Simulation summary

Calculations on Ti2CuZnSi4 (P-4m2, tetragonal) (ε_biax = +3.6% in the (110) plane) with PBEsol yield an electronic DOS in a window of about ±0.2 eV centered on the Fermi energy of 0.205 states/eV per atom, an E_strained − E_unstrained of 31.53 meV atom⁻¹ and a mean in-plane normal stress in the tension-positive convention of 9.680 GPa.

With r²SCAN+rVV10, we obtain for S (Pbam) (-1% uniaxial strain along [001]) an electronic DOS in a window of about ±0.2 eV centered on the Fermi energy of 0.449 states/eV per atom and an average band velocity magnitude at EF of 7.959 10⁵ m/s.